Ca2PI(10-11) (R-3m) on CuGaSe2(110) (I-42d) by r²SCAN+rVV10 with HSE06 band edges → valence band offset (Ca2PI relative to CuGaSe2) 0.187 eV, conduction band offset (Ca2PI relative to CuGaSe2) 1.15 eV
CdTe(100) (F-43m) on CaO(100) (Fm-3m) by r²SCAN+rVV10 with HSE06 band edges → valence band offset (CdTe relative to CaO) 1.49 eV, conduction band offset (CdTe relative to CaO) -2.54 eV
MgGeP2(110) (I-42d) on CaCd2Sb2(0001) (P-3m1) by r²SCAN+rVV10 with HSE06 band edges → valence band offset (MgGeP2 relative to CaCd2Sb2) -0.884 eV, conduction band offset (MgGeP2 relative to CaCd2Sb2) 0.623 eV
LiAlSi(110) (F-43m) on CuInS2(101) (I-42d) by r²SCAN+rVV10 with HSE06 band edges → valence band offset (LiAlSi relative to CuInS2) 0.885 eV, conduction band offset (LiAlSi relative to CuInS2) 0.160 eV